First-principles data

We ran HSE06 on r2SCAN geometries on an In atom (bonded to 6 O at 2.08 to 2.35 Å) in amorphous In-Ga-Zn-O (In:Ga:Zn = 3:1:1) (no defects, quench #4) (remark: such values missed their lab check, which had only other elements; a learned potential made the glass; the sign means little, as η is near 1) and found that its ¹¹⁵In quadrupolar coupling constant C_Q is 195 MHz.
When an In atom (bonded to 5 O; 2.80 Å from the defect) at interstitial H (charge -1; as H on metal; nearest metals In at 1.8 Å, In at 2.8 Å, Zn at 3.1 Å, Ga at 3.1 Å and Zn at 3.3 Å) in amorphous InGaZnO4 generated with a cooling rate of 270 K/ps is calculated with DFT-r2SCAN (remark: such values missed their lab check, which had only other elements; a learned potential made the glass; usually not the lowest form at this charge), the ¹¹⁵In quadrupolar coupling constant C_Q is -312 MHz and the quadrupole asymmetry parameter η is 0.18.
We ran LAK on r2SCAN geometries on an In atom (neighbours O at 2.08, 2.14, 2.16, 2.24, 2.26 and 2.29 Å; nearest metal Ga at 2.99 Å; 2.6 Å from the defect) at interstitial H (charge +1; as a hydroxyl; nearest metals In at 2.6 Å, In at 2.7 Å, In at 2.7 Å, Ga at 2.9 Å and In at 3.0 Å) in amorphous In-Ga-Zn-O (In:Ga:Zn = 10:1:1) (remark: such values missed their lab check, which had only other elements; a learned potential made the glass) and found that its ¹¹⁵In quadrupolar coupling constant C_Q is -257 MHz and its quadrupole asymmetry parameter η is 0.53.
When an In atom (neighbours O at 2.06, 2.11, 2.27, 2.30 and 2.54 Å; H at 2.04 Å; nearest metal Ga at 3.21 Å; 1.82 Å from the defect) at an O vacancy holding one H (charge +1; as H on metal; the missing O was bonded to 2 In, 1 Ga and 1 Zn; nearest metals In at 1.8 Å, Zn at 2.2 Å, Ga at 2.2 Å, In at 2.5 Å and Zn at 3.4 Å) in amorphous In-Ga-Zn-O (In:Ga:Zn = 1:3:6) is calculated with HSE06 on r2SCAN geometries (remark: such values missed their lab check, which had only other elements; a learned potential made the glass; includes a lasting rearrangement of the glass), the ¹¹⁵In quadrupolar coupling constant C_Q is -312 MHz and the quadrupole asymmetry parameter η is 0.47.